Computed values

1. alpha-As2Te3 (C2/m): GGA-PBE a-axis lattice constant 14.86 Å, b 4.063 Å, cell parameter along the c axis 10.09 Å, density ρ 5.840 g/cc, avg. NN distance rNN 2.739 Å, β (conventional cell) 95.83 °; vs observed: a = 14.4 Å (300 K, on the paper's own axes), density = 6 g/cm³ (monoclinic, single crystal, 293 K)
2. Li2CdMn3O8 (R-3m), neutral Mn interstitial, 28-atom cell: PBE0 (remark: doubtful) calculated maximum gap around the Fermi energy 2.130 eV
3. rock-salt scandium monosulfide, (110) surface, 7.3 Å film: GGA-PBEsol density of states N(E) averaged over approximately EF ± 0.2 eV 0.549 states/eV per atom
4. AgW3Ta (Cm): GGA-PBEsol density of states N(E) averaged over approximately EF ± 0.2 eV 0.635 states/eV per atom
5. ZnMgHg2Cd6Se10 (P1): HSE06@PBE calculated bandgap 1.2 eV
6. GaAlIn2S6 (R3): GGA-PBE (remark: doubtful: it includes the strain energy of another functional's geometry) ΔHf -0.6 eV/atom
7. Al2CoIr (Fm-3m), (110) surface, 8.3 Å film: PET-OMat-S (machine-learned potential) surface energy γ 1.9 J/m^2
8. GaAl4Sb5 (R3m), (11-20) surface, 8.7 Å film: GGA-PBEsol electron affinity (EA) 4.2 eV
9. MnZnOTe (P3m1), (11-20) surface, 5.9 Å film: LDA+U net spin moment 1.2 μB/atom
10. NbFeSe4 (Cm), two-dimensional crystal, 1 layer: PBE+D3(BJ) cleavage energy Ecl 0.5 J/m^2
11. In4Au (C2/m), (100) surface, 12.1 Å film: AM05 calculated bandgap 0.0 eV
12. LaKC4 (C2), neutral carbon-site vacancy (5-fold site), 24-atom cell: HSE06@PBE calculated ε(lowest unoccupied) − ε(highest occupied) 1.448 eV, total spin magnetic moment of the cell 2 μ_B, largest local magnetic moment (spin contribution) 0.455 μ_B